First-principles data

Task: estimate the r2SCAN molecular dynamics result for the recoil ejection of MoBr from the surface of Br-modified Mo(110) (4.8 Br nm⁻² added to the bare surface) (outward-normal kick to the whole MoBr group incl. shared ligands, 10 Mo-Mo and 2 Br-Mo bonds to the surface, Mo 2.13 Å below the highest atom, 0.84 nm² cell, 0 K, single trajectory at 9.63 eV recoil).
Answer: height gain of the MoBr after 171.67 fs 3.52 Å, height gain of the MoBr after 231.67 fs 4.03 Å and height gain of the MoBr after 327.67 fs 4.52 Å